According to HSE06 on r2SCAN+rVV10 geometries, the tetragonal P42/nmc phase of Hf0.5Zr0.5O2 with Al (3.12% of cation sites) and Sc (3.12% of cation sites), charge-balanced by vacancies on 1.56% of the O sublattice (0 GPa, Hf15Zr15AlScO63 quasirandom supercell, single configuration) (remark: the same calculation in r2SCAN+rVV10 missed its lab check) has a total energy difference with respect to the polar Pca2_1 polymorph of 24.3 meV per formula unit. According to r2SCAN, an O atom (bonded to 2 Ga and 1 Zn; 3.09 Å from the defect) at an O vacancy holding one H (charge +1; as H on metal; the missing O was bonded to 1 Ga and 3 Zn; nearest metals Zn at 1.9 Å, Zn at 1.9 Å, Ga at 2.0 Å, Zn at 2.4 Å and Zn at 3.7 Å) in amorphous oxide of Ga and Zn in the atomic ratio 1:1 (remark: such values missed their lab check; a learned potential made the glass) has a ¹⁷O quadrupolar coupling constant C_Q of 6.35 MHz and an EFG tensor asymmetry of 0.08. At the RPBE on r2SCAN geometries level, solute Rh atoms in zirconium carbide (ZrC) [Fm-3m] (chemical-potential range limited by precipitation of the pure elements or by vacancies forming spontaneously, without other compounds as competing phases) (remark: the same calculation in r2SCAN missed its lab check) shows an equilibrium Ea for C-vacancy-assisted diffusion from the ground-state site, Zr-rich of 2.13 eV and an activation energy for C-vacancy-mediated diffusion at equilibrium under C-rich conditions, referenced to the most stable site of 4.73 eV. At the TASK on r2SCAN geometries level, Zn-doped AlSb (F-43m, 6.25% of Al sites substituted, 1.1×10²¹ cm⁻³) (ordered doping with neutral centers, lattice parameters constrained to undoped r2SCAN+rVV10 values, excluding spin-orbit coupling) (remark: not checked against measurements) shows an EV(doped) − EV(undoped) with the host cores aligned of 0.163 eV, a Bloch spectral weight of the VB edge of 95 %, a proportion of the VBM wavefunction residing on Zn of 2.6 %, a doping-induced conduction band edge shift (aligned at the host cores) of 0.104 eV, a conduction-band-edge spectral weight after doping of 99 % and a Zn-projected weight of the conduction-band edge of 2.0 %. According to ωB97M-V//ωB97X-D3(BJ), the gas-phase dissociation TeMe(OSiMe3)⁺ → Te(OSiMe3)⁺ + CH3 (remark: not checked against measurements) has a 0 K dissociation energy of 2.65 eV. According to rev-vdW-DF2, the reaction Si2Cl6* → 2 SiCl3* on Si-terminated PtSi(011) (axes b < a < c) precovered with 5.7 Cl per nm² (1.58 nm² cell) (remark: this method missed its lab check on clean surfaces' barriers; the layer rearranges into a higher form than its reference, and a lower one may exist; a lower path, on which other bonds change too, may exist) has a transition-state energy referenced to the vapour-phase reactant of 3.36 eV. According to PBEsol on HSE06 geometries, a vacancy of O next to a vacancy of O in rutile GeO2 [P42/mnm] (charge +1, spin 1/2, about C2h symmetry) has a total spin population on the Ge atoms of 0.56 electrons and a total spin population on the O atoms of 0.43 electrons. At the HSE06 on r2SCAN geometries level, an O atom (bonded to 1 In and 2 Ga; 1.99 Å from the defect) at an O vacancy (charge +2; the missing O was bonded to 2 In and 1 Ga; nearest metals Ga at 2.3 Å, In at 2.5 Å, Zn at 2.6 Å, In at 2.9 Å and Zn at 3.2 Å) in amorphous InGaZnO4 (cooled at 3 K/ps) (remark: such values missed their lab check; a learned potential made the glass; includes a lasting rearrangement of the glass) shows a ¹⁷O quadrupolar coupling constant C_Q of 4.70 MHz. At the HISS level, the Hf-vacancy pair (Hf_Si–V_N) in beta-silicon nitride (at the N site with 3 Si neighbors (average distance 1.73 Å), spin moment 0 μB in the +3 charge state and 1 μB in the +2 charge state, with the +2 charge state in a metastable structure) (remark: one charge is never the lowest (negative U); one vibration describes it poorly; such values missed their lab check) shows a Huang–Rhys factor for lattice relaxation after the charge-state change +2 → +3, evaluated in charge state +3 of 49, an effective phonon energy ħΩ in charge state +3, along the +3/+2 configuration coordinate of 30 meV, a Huang–Rhys factor for lattice relaxation after the charge-state change +3 → +2, evaluated in charge state +2 of 37, an effective phonon energy ħΩ in charge state +2, along the +3/+2 configuration coordinate of 43 meV and an emission FWHM at 0 K for electron capture in charge state +3 of 0.51 eV. At the r2SCAN on HSE06 geometries level, Ag substituting for Ti in rutile titanium dioxide (charge -2, spin 1/2, about C2h symmetry, nucleus: O with 2 Ti at 1.85 Å and 1 Ag at 2.12 Å, 2.12 Å from the atom with the most spin, mean of 2 alike) (remark: in a test radical the isotropic part was over 25% off the all-electron value) shows a ¹⁷O hyperfine coupling (Axx + Ayy + Azz)/3 of -35.8 MHz and an anisotropic ¹⁷O hyperfine coupling constant b (A∥ = a + 2b) of -6.88 MHz. At the binary-encounter-Bethe (BEB) theory on G0W0 levels//ωB97X-D3(BJ) level, gaseous SnH2(thf) (name: dihydrido(tetrahydrofuran)tin) (remark: not checked against measurements) shows an electron-impact total ionization cross section (TICS) at 8 eV of 0.114 Å², an electron-impact total ionization cross section (TICS) at 10 eV of 0.988 Å², an electron-impact total ionization cross section (TICS) at 12 eV of 2.19 Å², an electron-impact total ionization cross section (TICS) at 15 eV of 4.32 Å², an electron-impact total ionization cross section (TICS) at 20 eV of 8.28 Å² and an electron-impact total ionization cross section (TICS) at 30 eV of 13.7 Å². At the optB88-vdW//rev-vdW-DF2 level, PH adsorbed on the Al/Cu-terminated (001) surface of η2-CuAl, indexed with b < c < a (remark: the same calculation in rev-vdW-DF2 missed its lab check) shows an energy of formation from PH3(g) and H2(g) of -1.10 eV. At the transition-state theory on r2SCAN+rVV10 level, the reaction Si-N + HCl → Si-Cl + H-N of one molecule with one Si-N bond in Hf2Si2O5N2 glass (one 1.75 Å bond picked for low TS energy and forming Si–N–Si angles of 110° and 120°, with 2 O and 2 N on the attacked Si and 3 Si on the leaving N) (remark: not checked against measurements; a learned potential made the glass; other bonds change too; includes the molecule's move from another atom, where it may react more easily; the attacked bond doesn't fully break; a higher saddle may lie on the way; no tunnelling or back reaction) shows a base-10 logarithm of the ZPE-inclusive rate prefactor in s⁻¹ at 25 °C of 13.8, a base-10 logarithm of the ZPE-inclusive rate prefactor in s⁻¹ at 400 °C of 13.5 and a base-10 logarithm of the ZPE-inclusive rate prefactor in s⁻¹ at 900 °C of 13.4. According to rev-vdW-DF2//r2SCAN+rVV10, the reaction Zr(OiPr)3* + F* + iPrOH(g) → Zr(OiPr)4* + HF(g) at a top Zr atom (originally bonded to 6 F) on β-ZrF4(100) (1.54 nm² cell) (remark: not checked against measurements; a state may be metastable) has an energy change on ligand uptake of 0.08 eV. According to HSE06-D3//r2SCAN+rVV10, SiMe3(NHSiMe3) adsorbed on aminated monoclinic HfO2(001), with 3.8 bridging NH2 and 3.8 bridging OH per nm² (coverage 0.95 per nm², intact) (remark: not checked against measurements; the surface is metastable, as it has a lower form) has an energy of adsorption, negative when adsorption is favorable of -1.14 eV. At the r2SCAN on r2SCAN+rVV10 geometries level, a free-standing (10-10) film of 6 cation layers cut from wurtzite (P63mc) ZnO (2×1 cell, bare, doped with 1 In for Zn and 1 N for O per 34 Å² cell, dopants in the outermost cation layer) (remark: not checked against measurements) shows a solution energy (taking up bixbyite In2O3 and NH3 and giving off wurtzite ZnO and H2O) of 1.644 eV per In and a dopant-induced shift in the vacuum-level step ΔE_vac (dopant side minus far side) of -0.07 eV.